formula  symmetry  theory  result
triclinic C$_{12}$H$_{10}$Cl$_{2}$NNaO$_{5}$  P$\bar{1}$  r2SCAN+rVV10  elastic modulus c$_{45}$ -5.9 GPa; elastic modulus c$_{46}$ 2.2 GPa; elastic modulus c$_{56}$ -4.2 GPa
orthorhombic CrAsS  Pca2$_{1}$  r²SCAN  elastic modulus c$_{11}$ 210 GPa; elastic modulus c$_{12}$ 42.8 GPa; elastic modulus c$_{13}$ 45.1 GPa; elastic modulus c$_{22}$ 214 GPa; elastic modulus c$_{23}$ 43.5 GPa; elastic modulus c$_{33}$ 209 GPa
triclinic ordered Ba$_{2}$SiTe$_{2.5}$Se$_{1.5}$  P1  r2SCAN+rVV10  elastic modulus c$_{24}$ 13.0 GPa; elastic modulus c$_{25}$ -0.3 GPa; elastic modulus c$_{26}$ 0.4 GPa; elastic modulus c$_{34}$ -6.3 GPa; elastic modulus c$_{35}$ -0.4 GPa; elastic modulus c$_{36}$ 0.7 GPa
orthorhombic HfMnSi  Pnma  r²SCAN  elastic modulus c$_{44}$ 119 GPa; elastic modulus c$_{55}$ 108 GPa; elastic modulus c$_{66}$ 133 GPa
LaP7  P21/c  r²SCAN  elastic modulus c$_{11}$ 110 GPa; elastic modulus c$_{12}$ 32.2 GPa; elastic modulus c$_{13}$ 38.4 GPa; elastic modulus c$_{22}$ 113 GPa; elastic modulus c$_{23}$ 33.1 GPa; elastic modulus c$_{33}$ 108 GPa
monoclinic Na$_{3}$GaS$_{3}$  P2$_{1}$/c  r²SCAN  elastic modulus c$_{46}$ 4.7 GPa
tetragonal Rh$_{4}$AgIn$_{5}$  P4/mmm  r²SCAN  elastic modulus c$_{11}$ 202 GPa; elastic modulus c$_{12}$ 99.9 GPa; elastic modulus c$_{13}$ 125 GPa; elastic modulus c$_{33}$ 140 GPa; elastic modulus c$_{44}$ 50.7 GPa; elastic modulus c$_{66}$ 65.0 GPa
hexagonal Zn$_{2}$Ni$_{3}$O$_{8}$  P6$_{3}$mc  r2SCAN+U  elastic modulus c$_{11}$ 341 GPa; elastic modulus c$_{12}$ 150 GPa; elastic modulus c$_{13}$ 118 GPa; elastic modulus c$_{33}$ 211 GPa; elastic modulus c$_{44}$ 47.9 GPa
monoclinic Ca$_{2}$CrSbO$_{6}$  P2$_{1}$/c  r2SCAN+U  elastic modulus c$_{46}$ -0.1 GPa
hexagonal Ti$_{6}$NiSn$_{2}$  P$\bar{6}$2m  r²SCAN  elastic modulus c$_{11}$ 193 GPa; elastic modulus c$_{12}$ 83.8 GPa; elastic modulus c$_{13}$ 89.3 GPa; elastic modulus c$_{33}$ 152 GPa; elastic modulus c$_{44}$ 77.9 GPa
monoclinic C$_{8}$H$_{13}$N$_{2}$O$_{5}$P  Pc  r2SCAN+rVV10  elastic modulus c$_{11}$ 30.3 GPa; elastic modulus c$_{12}$ 13.9 GPa; elastic modulus c$_{13}$ 7.3 GPa; elastic modulus c$_{22}$ 31.0 GPa; elastic modulus c$_{23}$ 10.6 GPa; elastic modulus c$_{33}$ 24.8 GPa
triclinic TlV$_{4}$O$_{10}$  P$\bar{1}$  r2SCAN+U  elastic modulus c$_{11}$ 162 GPa; elastic modulus c$_{12}$ 89.5 GPa; elastic modulus c$_{13}$ 34.2 GPa; elastic modulus c$_{22}$ 224 GPa; elastic modulus c$_{23}$ 39.0 GPa; elastic modulus c$_{33}$ 47.3 GPa
triclinic La$_{4}$FeGa$_{3}$O$_{12}$  P$\bar{1}$  r2SCAN+U  elastic modulus c$_{11}$ 270 GPa; elastic modulus c$_{12}$ 122 GPa; elastic modulus c$_{13}$ 155 GPa; elastic modulus c$_{22}$ 324 GPa; elastic modulus c$_{23}$ 131 GPa; elastic modulus c$_{33}$ 254 GPa
triclinic KAu(IO$_{3}$)$_{4}$  P1  r²SCAN  elastic modulus c$_{11}$ 27.3 GPa; elastic modulus c$_{12}$ 7.6 GPa; elastic modulus c$_{13}$ 10.7 GPa; elastic modulus c$_{22}$ 50.4 GPa; elastic modulus c$_{23}$ 8.0 GPa; elastic modulus c$_{33}$ 62.2 GPa
rhombohedral CuCoO$_{3}$  R$\bar{3}$  r2SCAN+U  elastic modulus c$_{15}$ 1.2 GPa
ZnBeS2  Pmc21  r²SCAN  elastic modulus c$_{44}$ 42.0 GPa; elastic modulus c$_{55}$ 40.7 GPa; elastic modulus c$_{66}$ 45.9 GPa